Calculated properties

At the rev-vdW-DF2 level, the reaction TaF5* + Al* → TaF4* + AlF* on Al-terminated Al3Ta(110) shows a d(Ta–F) at the transition state for the bond being cleaved of 2.79 Å, a length of the forming F-Al bond in the transition state of 2.54 Å, a modulus of the imaginary harmonic frequency of the transition structure on a rigid slab of 125 cm⁻¹, a Bader charge on the adsorbate in the transition state (net) of -1.81 e and a zero-point energy contribution to the forward activation barrier of -0.02 eV. According to rev-vdW-DF2, loss of one F atom from adsorbed TaF₅ to the surface, forming TaF₄* and F*, on Si-terminated TaSi₂(101̄2) (remark: the barrier may be too low, as DFT didn't follow the whole path) has a d(Ta–F) at the transition state for the bond being cleaved of 2.72 Å, a modulus of the imaginary harmonic frequency of the transition structure on a rigid slab of 66 cm⁻¹, a Bader charge on the adsorbate in the transition state (net) of -1.17 e and a zero-point energy contribution to the forward activation barrier of 0.00 eV.